Simulation summary

formula & symmetry & method & result \\
\hline
LiBrO4 & I-4 & r²SCAN & average volume per atom 17 Å^3/atom \\
tetragonal AgC2NaO6 & I4/mmm & HSE & calculated band-gap energy 2.1 eV \\